Computed values

Task: estimate the BLYP result for Li$_2$Hg$_2$PSb [No. 160] (-0.5% uniaxial strain along [1-100]).
Answer: calculated electronic band gap 0.00 eV

Task: estimate the r²SCAN+D3(BJ)+SOC result for ZnTe (-1.5% biaxial strain in the (001) plane).
Answer: E$_{strain}$ 2.818 meV atom⁻¹ and direction-averaged in-plane stress σ$_{ip}$ (positive for tension) -1.091 GPa

Task: estimate the AM05 result for NiAu$_2$CuSn$_2$ [No. 71].
Answer: DOS near E$_F$ (about ±0.2 eV) 0.442 states/eV per atom

Q: What does DFT-LDA give for Ba$_3$SrGa$_4$Si$_4$ [No. 187] (remark: doubtful: it includes the strain energy of another functional's geometry)?
A: The ΔH$_f$ is -0.56 eV/atom.

Task: estimate the rMS-RPBEl result for CsKH$_4$N$_2$ [No. 6] (remark: doubtful).
Answer: orientationally averaged effective hole mass (harmonic average) 1.972 mₑ

Task: estimate the OFR2 result for Pb$_5$Se$_4$Te [No. 166] (at 2 GPa).
Answer: calculated minimum direct band gap 0.525 eV

Q: What does HSE06 hybrid DFT give for NaIrSSe [R3m]?
A: The calculated electronic band gap is 1.27 eV.

Experimentally, FeB (Pnma) has a formation enthalpy of -70 kJ/mol (approximate value).
Task: estimate the RPA@PBEsol result for FeB [No. 63] (remark: doubtful: it includes the strain energy of another functional's geometry).
Answer: ΔH$_f$ -0.28 eV/atom

Task: estimate the r2SCAN meta-GGA result for PbO$_2$ [No. 58] (at 3 GPa).
Answer: min. optical phonon freq. at Γ (imag. as negative) 58.01 cm^-1

Task: estimate the EAM (force field) result for WMo$_2$ [No. 2] (+1.5% biaxial strain in the (010) plane).
Answer: min. optical phonon freq. at Γ (imag. as negative) 114.4 cm^-1

Task: estimate the PBE0 result for Be$_2$CdSSe$_2$ [No. 36].
Answer: bulk modulus B 73 GPa

Q: What does DFT (PBEsol) give for MgScCu$_2$ [No. 194]?
A: The DOS near E$_F$ (about ±0.2 eV) is 0.759 states/eV per atom, the G$_{VRH}$ is 34.91 GPa, the Hill-averaged Young's modulus is 92.38 GPa, the single-crystal elastic constant C11 is 130.2 GPa, the single-crystal elastic constant C12 is 69.34 GPa and the single-crystal elastic constant C13 is 55.92 GPa.